r2SCAN+rVV10 predicts that SiHMe(OEt)2 adsorbed on α-cristobalite SiO2(101) with 4.9 single silanols per nm² (coverage 0.61 per nm², intact) (remark: this method missed its lab check) has a binding energy to the surface (negative if bound) of -1.05 eV. r2SCAN gives migration of the aluminum interstitial in N1 Ta2 (P-31m) a Bader atomic charge of aluminum in the transition-state configuration of 0.65 e, a local magnetic moment on Al in the transition state of 0.0 Bohr magnetons, a saddle-point relaxation volume of 16.1 Å³, a d$_{min}$(Al-Ta) at the TS of 2.23 Å and a d$_{min}$(Al-N) at the TS of 2.72 Å. ωB97M-V//ωB97X-D3(BJ) gives gaseous SiO(OH) (name: hydroxooxosilicon) a ΔE$_{relax}$ (cation, neutral geometry → cation geometry) of -1.11 eV and an energy change of the anion on relaxation from the neutral geometry of -0.37 eV. PBEsol gives La-doped ferroelectric orthorhombic HfO$_2$ (Pca2_1) with 12.5% of the cations substituted, the dopants clustered on neighboring sites and charge-compensating vacancies on 3.12% of the O sites (stress-free, Hf28La4O62 cell, single domain, axis 1 the long one and 3 along the polarization as counted from fluorite) (remark: not checked against measurements; the polar phase is strongly distorted; functionals disagree widely) an e33 of -0.73 C/m². HSE06 on r2SCAN geometries gives an O atom (bonded to 2 In and 1 Ga; 3.78 Å from the defect) at an O vacancy holding one H (charge -1; as H on metal; the missing O was bonded to 4 In; nearest metals In at 1.9 Å, In at 2.0 Å, In at 2.5 Å, In at 2.7 Å and Ga at 3.6 Å) in low-density amorphous InGaZnO$_4$ (5.53 g/cm³) (remark: such values missed their lab check; a learned potential made the glass; metals trap two of the electrons, and in HSE06 such forms are almost never as stable as charge +1; includes a lasting rearrangement of the glass) a ¹⁷O C_Q of 5.38 MHz. r2SCAN-D4//ωB97X-D3(BJ) gives the gas-phase dissociation CH2FO → HCHO + F (parent molecule: fluoromethoxy radical) (remark: not checked against measurements) a BDE(0 K) of 2.16 eV. rev-vdW-DF2//r2SCAN+rVV10 predicts that the reaction 1/2 O2(g) → O(surface) on monolayer MoS$_2$ with 0.7 × 10¹⁴ cm⁻² of adsorbed oxygen (1.40 nm² cell) (remark: not checked against measurements) has an average ΔE of reaction over the coverage range from zero to the present coverage of -0.55 eV. HSE06 gives O_i in a supercell of m-HfO$_2$(010) between Pt(111) electrode slabs (1.9 Å from the electrode's outer plane at interface 1, 9.4×10¹³ per cm²) (remark: one site in one model; run without spin; not checked against measurements) a defect formation energy for electrons exchanged with the electrode Fermi level, with respect to O$_2$ molecules of -2.20 eV. PBE0-D3(BJ)/SMD//B3LYP-D4 predicts that the wet-etch step in which aqueous H$_2$PO$_4$⁻ breaks the Si-O bond of the SiO$_2$ cluster model Si(OSiH$_3$)F$_2$-OSiH$_3$ (3 further explicit waters, etchant at 1 mol/L, associative path) (remark: this method missed its lab check) has a ΔG of the reactant complex vs. separated reactants (25 °C) of 27.3 kJ/mol, a Gibbs energy change from the separated reactants to the first intermediate (adduct) at 25 °C of 6.8 kJ/mol, a ΔG(separated reactants → transition state 2) for forming the Si–O bond at 25 °C of 38.5 kJ/mol, a Gibbs energy ΔG of the 2nd intermediate (addition complex) relative to the infinitely separated reactants at 25 °C of 24.7 kJ/mol, an Int3 adduct free energy vs. free reactants (25 °C) of 41.4 kJ/mol and a free energy of the adduct INT4 relative to the isolated reactants at 25 °C of 39.2 kJ/mol. HSE06 on r2SCAN geometries gives heavily gallium-doped 3C-SiC (F-43m, doping concentration 1.5×10²¹ cm⁻³, 3.12% C-site substitution) (periodic array of neutral dopants, at the undoped r2SCAN lattice, no spin-orbit coupling) (remark: not checked against measurements) a band velocity relative to the undoped band's (corrected for the array's band folding, valence band, at the level that one hole per dopant would reach) of 0.95, a spectral weight kept by the valence band after unfolding, at the nominal E$_F$ for one hole per dopant of 64 %, a share of the band on Ga (valence band, at the level that one hole per dopant would reach) of 1.2 % and a share of the band on the replaced atom before doping (valence band, at the level that one hole per dopant would reach) of 2.3 %. ωB97X-D3(BJ) predicts that the WCl$_5$ + Zn(C$_2$H$_5$)$_2$ → W(C$_2$H$_5$)Cl$_4$ + Zn(C$_2$H$_5$)Cl ligand-exchange transition state in the gas phase (doublet path) has a r_Zn–Cl (forming bond) of 2.92 Å and a MBO(Zn···Cl) for the bond being formed of 0.09. r2SCAN+rVV10//rev-vdW-DF2 predicts that SiF* + H* → HF* + Si* on Mo$_5$Si$_3$ (110), Si-terminated surface (remark: not checked against measurements) has a ΔE$_r$ (each adsorbed species calculated separately) of 2.14 eV.